crystal; space group; theory; volume [Å³ per atom]
Y3Ga2Ge2; C2/m; HSE06 hybrid DFT; 22.2